With r²SCAN + one-dimensional multiphonon theory with HSE06 coupling, we obtain for a silver dopant on a zirconium site (Ag(Zr)) in monoclinic ZrO2 (#14) (net spin 1 μB at charge -2 and 0 μB at charge -3) (remark: the host also self-traps holes; from an extrapolated curve; other routes probably dominate; such values missed their lab check badly, and real capture can be far faster) a hole capture cross-section σ_p at 300 K via direct multiphonon emission, defect charge q = -3 before capture of 3.2e-20 cm².
Calculations on an antimony dopant on a hafnium site (Sb(Hf)) in hafnium zirconium oxide HfZrO4 (#7) (net spin 1 μB at charge -2 and 0 μB at charge -3, in a metastable form at charge -3) with DD-r²SCAN + one-dimensional multiphonon theory with HSE06 coupling (remark: one charge is never the lowest (negative U); the same atoms are lower as another defect; from an extrapolated curve; such values missed their lab check badly, and real capture can be far faster) yield a direct NMP electron capture cross section, 300 K, charge state -2 of 4.7e-19 cm².
With HISS + one-dimensional multiphonon theory with HSE06 coupling, we obtain for Se on O's site in bixbyite In2O3 (Ia-3) (net spin 1 μB at charge +5 and 0 μB at charge +4) (remark: it has rearranged away from the named sites; one charge is never the lowest (negative U); an unsure charge correction; other routes probably dominate; such values missed their lab check badly, and real capture can be far faster) a direct NMP electron capture cross section, 300 K, charge state +5 of 1.7e-24 cm².
With r²SCAN + one-dimensional multiphonon theory with HSE06 coupling, we obtain for the vacancy–indium complex (v(Zn)–In(Zn)) in B4 ZnO (net spin 1 μB at charge 0 and 0 μB at charge -1) (remark: such values missed their lab check badly, and real capture can be far faster) a direct NMP electron capture cross section, 300 K, charge state 0 of 5e-20 cm².
Calculations on Ca on Hf's site next to interstitial H in monoclinic HfO2 (P21/c) (net spin 1 μB at charge -2 and 0 μB at charge -3, in a metastable form at charge -2) with HISS + one-dimensional multiphonon theory with HSE06 coupling (remark: one charge is never the lowest (negative U); the pair isn't bound at some charges; the host also self-traps holes; from an extrapolated curve; other routes probably dominate; depends on where the coupling is taken; such values missed their lab check badly, and real capture can be far faster) yield a hole capture cross-section σ_p at 300 K via direct multiphonon emission, defect charge q = -3 before capture of 7.6e-19 cm².
With DD-r²SCAN + one-dimensional multiphonon theory with HSE06 coupling, we obtain for the fluorine–lithium complex (F(i)–Li(Ga)) in wurtzite GaN (#186) (net spin 1 μB at charge -2 and 0 μB at charge -3) (remark: the pair isn't bound at some charges; from an extrapolated curve; other routes probably dominate; such values missed their lab check badly, and real capture can be far faster) a hole capture cross-section σ_p at 300 K via direct multiphonon emission, defect charge q = -3 before capture of 2.6e-21 cm².
Calculations on hydrogen at an interstitial site (H(i)) in copper oxide Cu2O (#224) (net spin 0 μB at charge +1 and 1 μB at charge 0, in a metastable form at charge 0) with HSE06 + one-dimensional multiphonon theory (remark: one vibration describes it poorly; such values missed their lab check badly, and real capture can be far faster) yield a hole capture cross-section σ_p at 300 K via direct multiphonon emission, defect charge q = 0 before capture of 1.1e-23 cm², a hole capture cross-section σ_p at 150 K via direct multiphonon emission, defect charge q = 0 before capture of 1.4e-24 cm², a hole capture cross-section σ_p at 450 K via direct multiphonon emission, defect charge q = 0 before capture of 6.6e-23 cm², a hole capture coefficient C_p at 300 K by direct multiphonon capture, initial charge state 0 of 9.2e-17 cm³/s and an apparent activation energy E_σ for hole capture at charge 0, from the cross-section near 300 K of 0.10 eV.
With HSE06 + one-dimensional multiphonon theory, we obtain for a carbon dopant on an aluminum site (C(Al)) in alpha-Al2O3 (net spin 1 μB at charge +2 and 0 μB at charge +1) (remark: from an extrapolated curve; such values missed their lab check badly, and real capture can be far faster) a hole capture cross-section σ_p at 300 K via direct multiphonon emission, defect charge q = +1 before capture of 4.2e-19 cm², a hole capture cross-section σ_p at 150 K via direct multiphonon emission, defect charge q = +1 before capture of 4.7e-20 cm², a hole capture cross-section σ_p at 450 K via direct multiphonon emission, defect charge q = +1 before capture of 1.3e-18 cm², a hole capture coefficient C_p at 300 K by direct multiphonon capture, initial charge state +1 of 3.3e-12 cm³/s and an apparent activation energy E_σ for hole capture at charge +1, from the cross-section near 300 K of 0.08 eV.
With HISS + one-dimensional multiphonon theory with HSE06 coupling, we obtain for C on Si's site next to S on Si's site in diamond cubic Si (Fd-3m) (net spin 1 μB at charge +1 and 0 μB at charge 0) (remark: other routes probably dominate; such values missed their lab check badly, and real capture can be far faster) a direct NMP electron capture cross section, 300 K, charge state +1 of 7.4e-19 cm².
Calculations on a gold dopant on a magnesium site (Au(Mg)) in rock-salt MgO (net spin 1 μB at charge +2 and 2 μB at charge +1) with HSE06 + one-dimensional multiphonon theory (remark: the spin is unsure; other routes probably dominate; such values missed their lab check badly, and real capture can be far faster) yield a hole capture cross-section σ_p at 300 K via direct multiphonon emission, defect charge q = +1 before capture of 5e-22 cm², a hole capture cross-section σ_p at 150 K via direct multiphonon emission, defect charge q = +1 before capture of 7.2e-23 cm², a hole capture cross-section σ_p at 450 K via direct multiphonon emission, defect charge q = +1 before capture of 1.1e-21 cm², a hole capture coefficient C_p at 300 K by direct multiphonon capture, initial charge state +1 of 3.9e-15 cm³/s and an apparent activation energy E_σ for hole capture at charge +1, from the cross-section near 300 K of 0.06 eV.
With HISS + one-dimensional multiphonon theory with HSE06 coupling, we obtain for a vacancy of Ti in rutile TiO2 (P42/mnm) (net spin 1 μB at charge -3 and 0 μB at charge -4) (remark: one charge is never the lowest (negative U); depends on the cell's size; such values missed their lab check badly, and real capture can be far faster) a direct NMP electron capture cross section, 300 K, charge state -3 of 1.8e-20 cm².
Calculations on the fluorine–carbon complex (F(C)–C(Si)) in 4H-SiC (on the hexagonal site of Si and the quasi-cubic site of C, net spin 1 μB at charge 0 and 0 μB at charge -1) with DD-r²SCAN + one-dimensional multiphonon theory with HSE06 coupling (remark: from an extrapolated curve; other routes probably dominate; such values missed their lab check badly, and real capture can be far faster) yield a hole capture cross-section σ_p at 300 K via direct multiphonon emission, defect charge q = -1 before capture of 5.5e-24 cm².
With r²SCAN + one-dimensional multiphonon theory with HSE06 coupling, we obtain for the fluorine–hafnium complex (F(i)–Hf(Si)) in alpha-quartz SiO2 (net spin 1 μB at charge 0 and 0 μB at charge -1, in a metastable form at charge 0) (remark: from an extrapolated curve; near or past the s-wave limit, so it only shows fast capture; such values missed their lab check badly, and real capture can be far faster) a hole capture cross-section σ_p at 300 K via direct multiphonon emission, defect charge q = -1 before capture of 2.4e-12 cm².
Calculations on the fluorine–fluorine complex (F(i)–F(O)) in indium gallium zinc oxide InGaZnO4 (#10) (with its cations ordered, on the O site with 2 Ga + 2 Zn neighbours at a mean 1.99 Å, net spin 2 μB at charge +2 and 1 μB at charge +1, in a metastable form at charge +1) with DD-r²SCAN + one-dimensional multiphonon theory with HSE06 coupling (remark: from an extrapolated curve; such values missed their lab check badly, and real capture can be far faster) yield a hole capture cross-section σ_p at 300 K via direct multiphonon emission, defect charge q = +1 before capture of 8e-19 cm².
With HISS + one-dimensional multiphonon theory with HSE06 coupling, we obtain for interstitial H in cubic Y2O3 (Ia-3) (net spin 1 μB at charge 0 and 0 μB at charge -1, in a metastable form at charge 0) (remark: one charge is never the lowest (negative U); such values missed their lab check badly, and real capture can be far faster) a direct NMP electron capture cross section, 300 K, charge state 0 of 6.6e-24 cm².
Calculations on a manganese dopant on a gallium site (Mn(Ga)) in zinc-blende GaP (#216) (net spin 4 μB at charge 0 and 5 μB at charge -1) with HSE06 + one-dimensional multiphonon theory (remark: from an extrapolated curve; other routes probably dominate; such values missed their lab check badly, and real capture can be far faster) yield a hole capture cross-section σ_p at 300 K via direct multiphonon emission, defect charge q = -1 before capture of 2.7e-14 cm², a hole capture cross-section σ_p at 150 K via direct multiphonon emission, defect charge q = -1 before capture of 2e-14 cm², a hole capture cross-section σ_p at 450 K via direct multiphonon emission, defect charge q = -1 before capture of 3.7e-14 cm², a hole capture coefficient C_p at 300 K by direct multiphonon capture, initial charge state -1 of 3.9e-07 cm³/s and an apparent activation energy E_σ for hole capture at charge -1, from the cross-section near 300 K of 0.02 eV.